DFT results

crystal & space group & system & theory & remark & core-level Cd 3d binding-energy shift (relative to the perfect crystal) [eV] \\
\hline
zinc-blende CdTe & F-43m & I on Te's site, charge +1, atom: Cd with 3 Te at 2.79 to 2.80 Å and 1 I at 3.11 Å, 3.1 Å from the defect & HSE06 ΔSCF on r2SCAN geometries & such values missed their lab check, which had only other elements & 0.55 \\